Simulation summary

ScTe (10-11)/α-W (110), lattice match 2 / r2SCAN+rVV10 / work of separation (WoS) 2.77 J m⁻² / shortest distance across the interface 2.67 angstrom / work function of ScTe minus that of W -1.46 eV
Hf5Ge3 (10-10)/Cu (110), lattice match 3 / r2SCAN+rVV10 / work of separation (WoS) 3.58 J m⁻² / shortest distance across the interface 2.51 angstrom / work function of Hf5Ge3 minus that of Cu -0.407 eV